a-SiO2 (4.1 OH/nm²), C atom (in C2H6NSi; bonded to 2 H, N and Si) of the adsorbed product of the step O-SiH(NMe2)2* → O-SiH(NMeCH2)* + HNMe2 (earlier: SiH(NMe2)3 binds at O-H and loses NMe2 as HNMe2), coverage 0.69 per nm² by HSE06 ΔSCF on r2SCAN+rVV10 geometries (remark: its lab check passed, but had no case like this; one small patch, and a learned potential made the glass; the surface is metastable, as it has a lower form; the product may have lower forms) -> E_B(C 1s) (adsorbate-free surface E_vac = 0, calibrated to one experimental line) 290.87 eV